First-principles data

Crystal	Symmetry	Case	Theory	Remark	Result
BaBi2Nb2O9	Cmc21	(011) surface	r²SCAN	perhaps lowered by a distortion	surface energy 0.8 J/m2
PtGd2	Pnma	-	r²SCAN	-	shear modulus 20 GPa; Young's modulus 56 GPa
Cu2NiSc	I4/mmm	-	r²SCAN	-	mean energy of a set of vacancies 1.27 eV
Sn8Ge7MoF48	Fmmm	-	r2SCAN0	the magnetic order is undecided	largest atomic moment 1.07 μB; magnetisation 0.02 T
InZnIr (111) surface	Pmmm	-	r²SCAN	-	surface energy 1.3 J/m2
Ti3N2	R-3c	interstitial Co	r²SCAN	-	binding energy of one added Co atom -3.38 eV; volume that one added Co atom takes up 11.4 Å³; change of the cell's net moment with one Co atom added 0.00 μB
hexagonal LuSi2 (10-11) surface	-	-	RPBE	-	adsorption energy of N by RPBE -0.31 eV
GdZn	Pm-3m	-	r²SCAN	-	energy of the cheapest swap of two unlike atoms 2.08 eV
ZnHo2Sb4	P-4m2	-	r2SCAN+rVV10	-	energy of the cheapest swap of two unlike atoms 2.01 eV
PtGeSe	Pca21	-	r²SCAN	-	net moment 0.0 μB/atom
CrAgP2S6	C2/c	-	r2SCAN+rVV10	-	bulk modulus 35 GPa
Pt6MnSb	Fm-3m	-	r²SCAN	-	energy of formation -0.3 eV/atom
AgLaCa2F8	I4/mmm	-	PBE0	-	volume 15 Å³/atom
Zn2Mg2Te3Se	C2	-	r2SCAN+rVV10	-	net moment 0.0 μB/atom
Pd3Ti2	Cmcm	-	r²SCAN	-	calculated band gap 0.0 eV
Ag3AuGa	Pnma	compare: mixture	LDA against the same mixture relaxed again	-	energy in LDA above the mixture of its competing phases 27 meV per atom